According to r²SCAN+rVV10, the etch step (*Si)2(*SiF)GeF + F(g) → (*Si)(*SiF)GeF2 + *Si• (F• breaking the Ge-Si back bond, from the Ge side; Ge in place of the reacting Si atom) on mono-F-terminated Si(100)-(2×1) (one F bonded to each dimer atom) (1.18 nm² surface cell) (remark: its electronic state is in doubt) has a product-state length of the new Ge-F bond of 1.77 angstrom.